We ran r²SCAN on bismuth(III) fluoride (Pnma, no. 62) and found that its computed E_g^dir is 5.42 eV and its computed band gap in the presence of spin-orbit coupling is 4.22 eV.